Sb6S2Te7 in C2/m by r²SCAN => formation enthalpy -0.13 eV atom⁻¹